DFT results

With DFT-PBEsol, we obtain for As diffusion along the Σ5 (310)[001] symmetric tilt grain boundary in fcc Rh (remark: the same calculation in r2SCAN missed its lab check) a migration barrier of the pair of substitutional As and a vacancy on Rh sites (along [001]) of 1.25 eV and a migration barrier of the pair of substitutional As and a vacancy on Rh sites (along [1-30]) of 1.25 eV.